With HSE, we obtain for tetragonal MgLa2YCo (space group #123) a density of states within about 0.4 eV of the Fermi level of 0.977 states/eV per atom.